nitrogen-substituted ZrO$_{2}$ in the antipolar orthorhombic Pbca structure (3.12% of anion sites substituted, compensating vacancies on 1.56% of oxygen sites), coherent with the polar phase's (111) plane at +2% biaxial strain, in its own energetically preferred orientation, Zr$_{32}$O$_{61}$N$_{2}$ simulation cell
functional: r2SCAN+rVV10
remark: not checked against measurements
shortest pseudocubic lattice parameter: 5.087 Å
intermediate pseudocubic lattice parameter: 5.149 Å
pseudocubic long-axis length: 5.298 Å

polar orthorhombic (Pca21) HfO2 with Sc on 9.38% of the cation sites and V on 9.38% of the cation sites, stress-free, one quasi-random Hf26Sc3V3O64 cell
functional: LDA
remark: not checked against measurements; uncertain, as one strain is very soft
arithmetic mean of the Voigt and Reuss bulk moduli: 172 GPa
polycrystalline shear modulus in the Hill approximation: 83 GPa

diamond cubic silicon (Fd$\bar{3}$m, No. 227), ($\mathrm{Pt_{Si}}$ + $\mathrm{As_{Si}}$) complex, net spin moment: 1 μB for charge 0, 2 μB for charge -1
functional: r2SCAN
remark: the spin is unsure; one charge would lose its carrier to a band; such values missed their lab check
lattice relaxation energy in charge state 0, starting from the relaxed structure of charge state -1: 0.08 eV
electron–phonon coupling strength (Huang–Rhys factor) in charge state 0, from the geometry of charge state -1: 4.0
1D effective phonon energy ħΩ, charge 0, 0/-1 CCD: 21 meV
lattice relaxation energy in charge state -1, starting from the relaxed structure of charge state 0: 0.10 eV
electron–phonon coupling strength (Huang–Rhys factor) in charge state -1, from the geometry of charge state 0: 4.8
1D effective phonon energy ħΩ, charge -1, 0/-1 CCD: 20 meV

wz-Al$_{0.67}$Sc$_{0.33}$N:Ca,Hf with 4.17% Ca and 4.17% Hf as percentages of all cation sites, no applied stress, one quasirandom Al$_{28}$Sc$_{16}$Hf$_{2}$Ca$_{2}$N$_{48}$ supercell, single-domain homogeneous reversal by way of the h-BN-type structure
functional: PBEsol
remark: the same calculation in r2SCAN+rVV10 missed its lab check; real films switch at far lower fields
intrinsic coercive field from the maximum slope of the switching path, forward: 6.8 MV/cm
intrinsic E$_{c}$ from the steepest slope of the path (backward): 5.7 MV/cm

amorphous In-Ga oxide (In:Ga = 1:1), O atom (bonded to 1 In and 3 Ga; 3.84 Å from the defect) at an O vacancy (charge +2; the missing O was bonded to 4 In; nearest metals In at 2.1 Å, In at 2.2 Å, In at 2.2 Å, In at 2.2 Å and Ga at 3.4 Å)
functional: r2SCAN
remark: such values missed their lab check; a learned potential made the glass
C_Q (e²qQ/h) of ¹⁷O: -2.42 MHz
quadrupolar asymmetry parameter η$_{Q}$: 0.86

amorphous gallium-zinc oxide (1:2 Ga:Zn), Ga atom (bonded to 4 O; 3.53 Å from the defect) at interstitial H (charge -1; as H on metal; nearest metals Zn at 1.6 Å, Zn at 1.7 Å, Ga at 2.7 Å, Zn at 3.0 Å and Ga at 3.5 Å)
functional: r2SCAN
remark: not checked against measurements; a learned potential made the glass; usually not the lowest form at this charge; includes a lasting rearrangement of the glass; without the cell's charged background, about 0.2 eV higher per unit of positive charge; with the core hole its sign may differ
initial-state chemical shift of the Ga 1s binding energy from its mean in the defect-free film: 0.23 eV
initial-state Ga 1s core-level shift (CLS) from the same atom's binding energy in the pristine structure: -0.07 eV

polar o-HfO$_{2}$ with 6.25% of the cations replaced by Mg and 3.12% of the O sites left vacant as compensation, (111) growth plane, -2% biaxial strain, disorder represented by a single quasi-random Hf$_{30}$Mg$_{2}$O$_{62}$ supercell
functional: r2SCAN
remark: not checked against measurements
a: 5.188 Å
b-axis lattice parameter: 5.007 Å
unit-cell parameter c: 5.034 Å

clean Ir(111) surface, band of the symmetric Ir-C stretch of CH bonded to two C and Ir (one mode per cell) at the reacting site after the step RuCp2 → Ru(C5H5)* + C5H5*, cell area 1.0 nm²
functional: r2SCAN+rVV10
remark: not checked against measurements; the product may have lower forms
IR band intensity per simulation cell (electric field along the surface normal): 0.6 km/mol